an O vacancy near the interface of amorphous HfO2 on amorphous InGaZn4O7, 4.0 Å into the amorphous InGaZn4O7 from interface 2, at a site bonded to 1 Ga + 2 Zn; TASK (remark: one site in one model; a metastable level in HSE06; the glass itself may hold the carrier; includes a wider rearrangement of the stack; not converged with the cell's size; a lower structure may be missing; the same calculation in HSE06 missed its lab check); E$_t$ − E$_v$ (+2/+1), a-InGaZn$_4$O$_7$ 2.07 eV
oxygen vacancy (V_O) close to the interface between amorphous Al$_2$O$_3$ and amorphous InGaZn$_4$O$_7$, site with 2 Al and 1 Zn neighbors in amorphous Al$_2$O$_3$, 0.7 Å away from interface 1; HISS (remark: one site in one model; one charge is only metastable; includes a wider rearrangement of the stack; not converged with the cell's size; a lower structure may be missing; the same calculation in HSE06 missed its lab check); E$_t$ − E$_v$ (+2/+1), a-InGaZn$_4$O$_7$ 4.59 eV; E$_t$ − E$_v$ (+2/0), a-InGaZn$_4$O$_7$ 3.84 eV